F–Si–O–Si(NH)(O)–OCH3 dimers was studied in VASP (PBE, initial state), where its N 1s shift equals -0.49 eV and its Si 2p shift of the right atom equals 1.21 eV.
the HO–Si(O)–NH–Si–NH2 surface dimer (strain ε = +1%) was studied in Quantum ESPRESSO (PBE, equivalent core), where its N 1s shift equals -0.06 eV and its Si 2p shift of the left atom equals 1.99 eV.
Within VASP (PBE, half hole), the H2N-Si-CH2-Si(CH2)-OH dimer structure at ε = +0.5% is found to have a N 1s shift of -0.25 eV and a Si 2p shift of the right atom of 1.20 eV.
F–Si–CH2–Si(NH)–F dimers at −1% strain was studied in VASP (PBE, initial state), where its N 1s shift equals 0.13 eV and its Si 2p shift of the left atom equals 0.71 eV.
a surface with HO–Si(NH)(O)–O–Si–Br dimers at a strain of +2% was studied in Quantum ESPRESSO (PBE, equivalent core), where its N 1s shift equals -0.25 eV and its Si 2p shift of the right atom equals 1.56 eV.
Within VASP (PBE, half hole), the H3C–Si(NH)–O–Si(O)–OH dimer on a +1.5% strained surface is found to have a N 1s shift of -1.77 eV and a Si 2p shift of the right atom of 2.08 eV.
a +1.5% strained surface of H2P–Si–NH–Si–OCH3 dimers was studied in VASP (PBE, half hole), where its N 1s shift equals -1.07 eV.
Within r2SCAN ΔSCF with a full core hole, a surface of HO–Si(NH)–O–Si–CH3 dimer units strained to ε = +1.5% is found to have a N 1s shift of -1.01 eV and a Si 2p shift of the right atom of 1.18 eV.
the +0.5% strained H–Si(NH)–S–Si–Cl surface dimer was studied in VASP (PBE, half hole), where its N 1s shift equals -1.56 eV and its Si 2p shift of the left atom equals 0.67 eV.
Within VASP (PBE, half hole), a surface with H3C–Si(NH)–O–Si–H dimers is found to have a N 1s shift of -1.24 eV, a Si 2p shift of the left atom of 1.39 eV and a Si 2p shift of the right atom of 1.24 eV.
the H3C–Si–NH–Si(O)–Br surface dimer under +0.5% strain was studied in Quantum ESPRESSO (PBE, equivalent core), where its N 1s shift equals -0.53 eV and its Si 2p shift of the right atom equals 1.86 eV.